{"formula": "rhombohedral Ti2V2C3N", "sg": "R-3m", "case": "substitutional iron impurity at the vanadium site (Fe_V), substitution level 1/8", "xc": "r2SCAN", "lattice parameter along the a axis [angstrom]": 2.982, "c lattice constant [angstrom]": 28.99, "average nearest-neighbor distance at the 6-coordinate dopant site [angstrom]": 2.071, "ΔV_atom/V_atom [%]": -0.338}
{"formula": "monoclinic Ag4Au4Al", "sg": "Cm", "xc": "r2SCAN", "lattice parameter along the a axis [angstrom]": 12.14, "unit cell dimension b [angstrom]": 4.147, "c lattice constant [angstrom]": 8.616, "ρ [g cm⁻³]": 13.45, "mean nearest-neighbour (NN) spacing [angstrom]": 2.801, "angle β between the conventional lattice vectors a and c [deg]": 134.8}
{"formula": "cubic PtAu7", "sg": "Fm-3m", "xc": "r2SCAN", "lattice parameter along the a axis [angstrom]": 8.195}
{"formula": "A15 Nb3Ir", "case": "substitutional gallium impurity at the iridium site (GaIr), 25% Ga-doped", "xc": "r2SCAN", "lattice parameter along the a axis [angstrom]": 5.149, "average nearest-neighbor distance at the 12-coordinate dopant site [angstrom]": 2.882, "ΔV_atom/V_atom [%]": 0.037}
{"formula": "tetragonal K3VO8", "sg": "I-42m", "case": "substitutional tantalum impurity at the vanadium site (Ta_V), substitution level 1/4", "xc": "r2SCAN", "lattice parameter along the a axis [angstrom]": 6.733, "c lattice constant [angstrom]": 7.638, "average nearest-neighbor distance at the 8-coordinate dopant site [angstrom]": 2.024, "ΔV_atom/V_atom [%]": 1.500}
{"formula": "tetragonal TaMoIr2", "sg": "P4/mmm", "xc": "r2SCAN", "lattice parameter along the a axis [angstrom]": 3.965, "c lattice constant [angstrom]": 3.885}
{"formula": "monoclinic Sc4O", "sg": "C2/c", "case": "substitutional molybdenum impurity at the scandium site (MoSc) (14-fold site), substitution level 1/24", "xc": "r2SCAN", "lattice parameter along the a axis [angstrom]": 6.361, "unit cell dimension b [angstrom]": 11.37, "c lattice constant [angstrom]": 5.257, "average nearest-neighbor distance at the 2-coordinate dopant site [angstrom]": 2.199, "ΔV_atom/V_atom [%]": -2.048}
{"formula": "rhombohedral Mg2Pb2SnS5", "sg": "R-3m", "xc": "PBEsol", "lattice parameter along the a axis [angstrom]": 3.929, "c lattice constant [angstrom]": 49.29, "ρ [g cm⁻³]": 5.608, "mean nearest-neighbour (NN) spacing [angstrom]": 2.764, "smallest interatomic separation [angstrom]": 2.653}
{"formula": "trigonal Cd3SSe2", "sg": "P3m1", "case": "substitutional gallium impurity at the cadmium site (GaCd) (site 3 of 6), substitution level 1/18", "xc": "r2SCAN", "lattice parameter along the a axis [angstrom]": 4.284, "c lattice constant [angstrom]": 20.90, "average nearest-neighbor distance at the 4-coordinate dopant site [angstrom]": 2.441, "ΔV_atom/V_atom [%]": -0.123}
{"formula": "cubic SrLa2O4", "sg": "Fd-3m", "case": "substitutional barium impurity at the lanthanum site (BaLa), substitution level 1/8", "xc": "r2SCAN", "lattice parameter along the a axis [angstrom]": 10.38, "average nearest-neighbor distance at the 6-coordinate dopant site [angstrom]": 2.625, "ΔV_atom/V_atom [%]": 1.585}
{"formula": "orthorhombic Y4AlS3", "sg": "Cmmm", "case": "substitutional phosphorus impurity at the sulfur site (PS) (site 2 of 2), substitution level 1/12", "xc": "r2SCAN", "lattice parameter along the a axis [angstrom]": 8.192, "unit cell dimension b [angstrom]": 11.42, "c lattice constant [angstrom]": 3.905, "average nearest-neighbor distance at the 6-coordinate dopant site [angstrom]": 2.808, "ΔV_atom/V_atom [%]": 0.552}
{"formula": "triclinic Ti2Ru5Al3", "sg": "P-1", "xc": "r2SCAN", "lattice parameter along the a axis [angstrom]": 3.040, "unit cell dimension b [angstrom]": 6.717, "c lattice constant [angstrom]": 6.723}
{"formula": "Mg2CdZn2O5", "sg": "Imm2", "case": "Hg substituting for Zn (site 1 of 2), 1 in 10", "xc": "HSE06", "lattice parameter along the a axis [angstrom]": 3.315, "unit cell dimension b [angstrom]": 3.320, "c lattice constant [angstrom]": 23.36, "average nearest-neighbor distance at the 4-coordinate dopant site [angstrom]": 2.237, "ΔV_atom/V_atom [%]": 1.522}
{"formula": "Ba2Zn2O2SeTe", "sg": "P3m1", "xc": "HSE06", "lattice parameter along the a axis [angstrom]": 4.249, "c lattice constant [angstrom]": 12.57, "ρ [g cm⁻³]": 5.440, "mean nearest-neighbour (NN) spacing [angstrom]": 2.247, "smallest interatomic separation [angstrom]": 1.891}
{"formula": "monoclinic TaNb6C3N4", "sg": "Cm", "xc": "r2SCAN", "lattice parameter along the a axis [angstrom]": 7.714, "unit cell dimension b [angstrom]": 2.996, "c lattice constant [angstrom]": 13.49}
{"formula": "monoclinic Hf2SnS2Se4", "sg": "Cm", "xc": "r2SCAN+D3(BJ)", "lattice parameter along the a axis [angstrom]": 6.444, "unit cell dimension b [angstrom]": 3.726, "c lattice constant [angstrom]": 18.31, "ρ [g cm⁻³]": 6.464, "mean nearest-neighbour (NN) spacing [angstrom]": 2.621, "average nearest-neighbor distance around Hf (CN = 6) [angstrom]": 2.633}
{"formula": "trigonal Ge3Zr2TiO9", "sg": "P3", "case": "substitutional tin impurity at the germanium site (SnGe) (site 2 of 3), substitution level 1/9", "xc": "HSE06", "lattice parameter along the a axis [angstrom]": 5.697, "c lattice constant [angstrom]": 7.264, "average nearest-neighbor distance at the 3-coordinate dopant site [angstrom]": 2.250, "ΔV_atom/V_atom [%]": 0.379}
{"formula": "HfSn4S9Se", "case": "nanosheet", "xc": "HSE06", "lattice parameter along the a axis [angstrom]": 3.670, "unit cell dimension b [angstrom]": 31.87, "vertical distance between the top and bottom atoms [angstrom]": 3.064}
{"formula": "rhombohedral ordered Ga0.75Al0.25P0.5Sb0.5", "sg": "R3m", "case": "substitutional zinc impurity at the gallium site (ZnGa) (site 1 of 3), substitution level 1/12", "xc": "r2SCAN", "lattice parameter along the a axis [angstrom]": 4.077, "c lattice constant [angstrom]": 40.68, "average nearest-neighbor distance at the 4-coordinate dopant site [angstrom]": 2.487, "ΔV_atom/V_atom [%]": -0.686}
{"formula": "Sc2SnS4", "sg": "P4/mmm", "xc": "r2SCAN", "lattice parameter along the a axis [angstrom]": 5.303, "c lattice constant [angstrom]": 5.316}
{"formula": "rhombohedral Na2CdSnCl6", "sg": "R3", "xc": "r2SCAN", "lattice parameter along the a axis [angstrom]": 6.956, "c lattice constant [angstrom]": 18.80}
{"formula": "tetragonal Ir4InSe8", "sg": "I-4m2", "xc": "r2SCAN", "lattice parameter along the a axis [angstrom]": 7.516, "c lattice constant [angstrom]": 10.63}
{"formula": "rhombohedral Hf3Ti4C7", "sg": "R-3m", "case": "substitutional tantalum impurity at the hafnium site (TaHf) (site 2 of 2), 11.1% Ta-doped", "xc": "r2SCAN", "lattice parameter along the a axis [angstrom]": 3.162, "c lattice constant [angstrom]": 53.83, "average nearest-neighbor distance at the 6-coordinate dopant site [angstrom]": 2.230, "ΔV_atom/V_atom [%]": -0.656}
{"formula": "PtPdSi", "sg": "Pm", "case": "Ge substituting for Si (site 3 of 3), 1 in 12", "xc": "r2SCAN", "lattice parameter along the a axis [angstrom]": 6.349, "unit cell dimension b [angstrom]": 3.591, "c lattice constant [angstrom]": 6.422, "average nearest-neighbor distance at the 9-coordinate dopant site [angstrom]": 2.550, "ΔV_atom/V_atom [%]": 0.791}